Ba3Mg2P4 (space group C2/m)
functional: r2SCAN+rVV10
interband ε2 (3 eV): 8.5
interband ε2 (5 eV): 7.8